a 2-atom Mg cluster on TiN(111), with a full layer of NH in the places of the next N (lowest heaped or upright form) was studied in r²SCAN+rVV10 (remark: an idealized termination), where its shortest Mg-Mg distance in the cluster equals 3.07 angstrom, its shortest distance to a surface N atom equals 2.08 angstrom, its sum of the Bader charges of the cluster atoms equals 1.11 e, its total Hirshfeld spin moment of the cluster equals 0.7 μ_B and its adhesion energy relative to the free cluster frozen in its supported geometry (positive = bound) equals 2.25 eV.
Within DFT (r2SCAN), a Zn atom (neighbours O at 1.92, 1.95 and 2.00 Å; H at 1.64 Å; nearest metal Zn at 2.73 Å; 1.64 Å from the defect) at an O vacancy holding one H (charge 0; as H on metal; the missing O was bonded to 1 In and 3 Zn; nearest metals Zn at 1.8 Å, Zn at 2.3 Å, Zn at 2.3 Å, In at 3.1 Å and Zn at 3.6 Å) in amorphous phase of In-Ga-Zn-O with 2:1:2 cation stoichiometry (remark: not checked against measurements; a learned potential made the glass; the isotropic part lacks core polarization; this form is never the stable one in HSE06) is found to have an A_iso(⁶⁷Zn) of 24.8 MHz, a smallest-magnitude principal value of the ⁶⁷Zn hyperfine tensor of 22.5 MHz, an intermediate-magnitude principal value of the ⁶⁷Zn hyperfine tensor of 23.8 MHz and a principal ⁶⁷Zn hyperfine coupling constant of largest magnitude of 28.1 MHz.